Compound  System  Functional  Remark  Log10 of the uptake rate on Mo(110) over that on HfO2 (250 °C)  Log10 of the uptake rate on Mo(110) over that on HfO2 (400 °C)  Log10 of the uptake rate on Mo(110) over that on HfO2 (550 °C)
bare Mo(110) versus amorphous HfO2 with 6.7 OH per nm²  initial uptake of MoCl5 after the inhibitor 3-hexyne (100 Pa; a layer with a one-molecule gap in each cell wherever it stays), precursor at 10 Pa  transition-state theory on r2SCAN+rVV10 (no better than guessing on published processes)  this method missed its lab check on sticking probabilities; first steps on ideal surfaces, not a film's selectivity; one patch of a glass that a learned potential made; this approach missed its lab check on selectivity; uptake on HfO2 may be too high; uptake on Mo(110) may be too high  0.0  0.0  0.0